Formula  System  Method  Remark  Log10 of the uptake rate on TiN(100) over that on Al2O3 (150 °C)  Log10 of the uptake rate on TiN(100) over that on Al2O3 (250 °C)  Log10 of the uptake rate on TiN(100) over that on Al2O3 (350 °C)
pristine TiN(100) against an amorphous Al₂O₃ surface carrying 7.2 OH groups per nm²  initial uptake of tetrakis(dimethylamido)molybdenum after the inhibitor aniline (100 Pa; a full layer wherever it stays), precursor pressure of 10 Pa  transition-state theory on rev-vdW-DF2//r²SCAN+rVV10 (no better than guessing on published processes)  this method missed its lab check on sticking probabilities; first steps on ideal surfaces, not a film's selectivity; one patch of a glass that a learned potential made; the slab has a lower form; this approach missed its lab check on selectivity; uptake on TiN(100) is rough  -56.9  -47.4  -40.1